* amorphous In-Ga-Zn oxide (In:Ga:Zn = 3:2:1), In atom (bonded to 6 O; 3.73 Å from the defect) at an O vacancy (charge +2; the missing O was bonded to 1 In, 1 Ga and 1 Zn; nearest metals In at 2.2 Å, Ga at 2.5 Å, Zn at 2.7 Å, Zn at 2.7 Å and In at 3.5 Å): DFT (r2SCAN) (remark: such values missed their lab check, which had only other elements; a learned potential made the glass; the sign means little, as η is near 1) QCC C_Q for In-115 58 MHz, EFG asymmetry parameter η 0.94
* gaseous W(NtBu)2(NMe2), name: bis(tert-butylimido)(dimethylamido)tungsten: G0W0@ωB97X-D3(BJ)//ωB97X-D3(BJ) (remark: not checked against measurements) IE of occupied level 25, numbered from the top with degenerate levels merged 26.3 eV, IE of occupied level 26, numbered from the top with degenerate levels merged 27.5 eV
* Ge dangling bond (backed by two Si and one Ge) with added OH near the interface of SiO2 on relaxed Si0.5Ge0.5(001), Si0.5Ge0.5 side of interface 1, d = 0.9 Å: hybrid DFT (HSE06) (remark: one site in one model) net spin magnetic moment in charge state 0 0.00 μ_B
* Ir(hfac)(CO)2(ads) → Ir(hfac)(CO)(ads) + CO(ads) on Ir(211) bearing 2.2 Si atoms per square nanometre, 1.82 nm² cell, hfac: hexafluoroacetylacetonate: RPBE//rev-vdW-DF2 energy barrier for the surface reaction from the adsorbed initial state 0.15 eV, Ea,app (from the gas-phase reactant) -0.67 eV
* amorphous HfAl2O5, one Kr atom, at one cell's bottleneck, in a ring of 1 Al, 4 Hf and 5 O atoms, centred 1.61 Å from the nearest atom of the undisturbed glass, closest contact Kr to Al 2.43 Å, at the transition state: r2SCAN+rVV10 (remark: a learned potential made the glass; bonds of the glass change; a lower path may be missing) rigid-host harmonic ω_max of the guest 260 cm-1, 2nd highest guest harmonic frequency in the frozen-host approximation 190 cm-1
* indium gallium oxide (amorphous, 1 In per 5 Ga), In atom (with a share of the trapped electrons; neighbours O at 2.15, 2.17, 2.19 and 2.44 Å; H at 1.89 Å; nearest metal Ga at 2.66 Å; 1.74 Å from the defect) at an O vacancy holding one H (charge -1; as H on metal; the missing O was bonded to 1 In and 2 Ga; nearest metals Ga at 1.6 Å, In at 1.7 Å, Ga at 2.2 Å, Ga at 3.3 Å and In at 3.4 Å): DFT (r2SCAN) (remark: such values missed their lab check, which had only other elements; a learned potential made the glass; metals trap two of the electrons, and in HSE06 such forms are almost never as stable as charge +1; includes a lasting rearrangement of the glass) QCC C_Q for In-115 -112 MHz, EFG asymmetry parameter η 0.88
* a-InGaZnO (In:Ga:Zn = 1:3:2), O atom (neighbours Ga at 1.83 Å (which has 4 O), Ga at 1.88 Å (4 O), Zn at 2.03 Å (4 O)), defect-free, melt-quenched sample 6: DFT (r2SCAN) (remark: not checked against measurements; a learned potential made the glass) ΔEB(O 1s, initial state) with respect to the pristine-film O average 0.07 eV
* solid Pd(C11H11N2)(hfac) (C11H11N2 has SMILES Cc1cc(C)c(-c2ccccn2)[n-]1), ordered representation of a disordered molecular crystal, in space group P21/c, primitive cell containing 4 formula units: r2SCAN+rVV10//rev-vdW-DF2 (remark: the same calculation in rev-vdW-DF2 missed its lab check on differences between like compounds) static sublimation energy without vibrational contributions 163.3 kJ/mol, sublimation enthalpy at 298 K from the static energy with a −2RT correction 158.3 kJ/mol
* oxygen vacancy (V_O) in amorphous aluminum tin zinc oxide with Al:Sn:Zn = 1:2:4, EF at the CBM, referenced to ½O2: hybrid DFT (HSE06) (remark: a learned potential made the glass; not checked against measurements) σ of the defect formation energy E^f over all sampled sites for q = +2 0.76 eV, σ of the defect formation energy E^f over all sampled sites for q = 0 0.38 eV
* BN (#216), recoil event initiated on the boron sublattice, PKA coordinated by 4 N, 184-atom supercell, 0 K, recoil direction [-1 -0.72 0.65], 11° from the direction to a bonded neighbor, impact parameter 0.3 Å with the N atom 1.5 Å ahead, single trajectory, PKA energy 35.7 eV: r2SCAN molecular dynamics PE at 2.23 fs, referenced to the perfect lattice 8.83 eV, PE at 3.15 fs, referenced to the perfect lattice 18.65 eV, PE at 4.73 fs, referenced to the perfect lattice 15.32 eV, PE at 6.76 fs, referenced to the perfect lattice 10.02 eV, PE at 10.13 fs, referenced to the perfect lattice 17.93 eV, PE at 15.3 fs, referenced to the perfect lattice 26.73 eV
* step cyclo[C(CH3)(SiH)CHCHCHCH]* → (C5H4CH3)* + SiH* on Si-terminated HfSi(210) (axes b < c < a): optB88-vdW//rev-vdW-DF2 (remark: the same calculation in rev-vdW-DF2 missed its lab check) energy barrier for the surface reaction from the adsorbed initial state 0.53 eV
* aqueous reaction Si(NHSiH3)(OH)2-NHSiH3 + H2PO4⁻ (Si–N scission, SiN_x cluster model), associative pathway, 3 additional explicit waters, etchant concentration 1 mol/L: r2SCAN-D4/SMD//B3LYP-D4 (remark: this method missed its lab check) Gibbs free energy of association of the separated reactants into the reactant complex at 25 °C 0.5 kJ/mol, ΔG_TS1 relative to the sum of the isolated reactants (Si–O bond making, T = 25 °C) 50.8 kJ/mol, free energy ΔG of the reaction intermediate referenced to infinitely separated reactants (adduct, 25 °C) -5.5 kJ/mol, Gibbs free energy change ΔG on going from the separated reactants to the second TS (Si–N scission) at 25 °C -0.7 kJ/mol, product-complex free energy at 25 °C, referenced to the free reactants -39.7 kJ/mol